First-principles data

Cd12Zn3InNTe15 (R3m) was studied in HSE06, where its magnetic moment equals 0.00 μB/atom.
CsY2Au6 (P6/mmm) was studied in r2SCAN, where its theoretical density equals 10.63 g/cm³, its E_compound − E_competing phases equals 46 meV/atom, its cohesive energy E_c equals 3.95 eV atom⁻¹ and its electronic DOS g(E_F) equals 0.41 per eV per atom.
MgAs2O4 (P42/mbc) was studied in r2SCAN, where its B_0 equals 63 GPa.
Within band alignment in G0W0 (on r²SCAN's bands), BiTa6O10(AsO4)5 (001) (P-4) is found to have a quasiparticle ionisation energy (IE) from G_0W_0 of 10.91 eV and a G0W0 electron affinity of 7.45 eV.
Within r2SCAN, NaSc4N3 (R-3m) (remark: the magnetic order is undecided) is found to have a magnetic moment of 0.00 μB/atom.
RaAg2SnS4 (P3121) was studied in DD-r²SCANH with spin-orbit coupling, where its DD-r²SCANH direct–fundamental gap difference E_g,dir − E_g equals 0.16 eV.
Within r²SCAN+rVV10, In4Se5S (I-4m2) is found to have a volume per atom of 26.5 A^3/atom.
Within r2SCAN, V2W3O12 (Pbcn) is found to have a theoretical density of 4.93 g/cm³, an E_compound − E_competing phases of 38 meV/atom and a cohesive energy E_c of 6.36 eV atom⁻¹.
Be2Si3CN4 (P21) was studied in evGW0, where its calculated band gap equals 5.93 eV.
Within r²SCAN+rVV10, TlLaSe2 (R-3m) is found to have a magnetic moment of 0.00 μB/atom.
Within r²SCAN+rVV10, KNaSb2F10 (P1) is found to have a self-trapping energy of the hole polaron of 1.61 eV and a self-trapped hole level depth of 3.19 eV.
Within r2SCAN, Cs4Hf10Zr4C7O14 (R3) is found to have a theoretical density of 7.89 g/cm³, an E_compound − E_competing phases of 51 meV/atom, a cohesive energy E_c of 7.04 eV atom⁻¹ and an electronic DOS g(E_F) of 0.12 per eV per atom.